First-principles data

Si (Fd-3m), Mo dopant on the Si lattice site at the Shockley partial with 90° between its line and Burgers vector, Burgers vector 1/6⟨112⟩, line along ⟨110⟩, glide plane (111), core structure: glide set, with the double-period reconstruction, one defect per 15.4 Å of line; r2SCAN; distance between molybdenum and its closest atom in the bulk, charge 0 2.45 angstrom; Löwdin partial charge of Mo in the bulk for the 0 charge state 0.42 e; Hirshfeld moment on the Mo atom in the bulk crystal (q = 0) 1.62 μB; bulk defect relaxation volume (q = 0) 5.9 Å3
Pt (Fm-3m), Mo on Pt's site at the 1/2⟨110⟩ 60° dislocation, Burgers vector 1/2⟨110⟩, line along ⟨110⟩, glide plane (111), one defect per 8.3 Å of line; PBEsol; dNN(Mo) at the dislocation core 2.66 angstrom; Löwdin charge on Mo at the dislocation core 0.25 e; distance of the lowest-energy site from the dislocation core centre 4.8 angstrom; ΔV/V (Voronoi) of its most favorable site in the clean core 2.7 %